| formula | symmetry | case | theory | remark | result |
|---|---|---|---|---|---|
| PZO | Pbam, No. 55 | Mnᵢ center | r2SCAN meta-GGA | a lower state may be missing | unpaired electrons (charge -4) 3; unpaired electrons (charge -5) 2; local moment on the Mn atom (charge +4, in its PAW sphere) 2.99 μB; local moment on the Mn atom (charge +3, in its PAW sphere) 3.44 μB; local moment on the Mn atom (charge +2, in its PAW sphere) 2.87 μB; local moment on the Mn atom (charge +1, in its PAW sphere) 3.82 μB |
| orthorhombic antimony triselenide | Pnma, No. 62 | W_{Sb} center, Wyckoff 4c, CN = 5 (Se), d_avg = 2.84 Å | r2SCAN+rVV10 | the spin is unsure; a lower state may be missing | unpaired electrons (charge +3) 0.0; unpaired electrons (charge +2) 1; unpaired electrons (charge +1) 2; unpaired electrons (charge 0) 3 |